We ran rVV10 on SnGeSSe3 (Pm) and found that its energy of mixing from Sn2SSe3 and Ge2SSe3 in the Pmn21 structure is 15.23 meV/atom.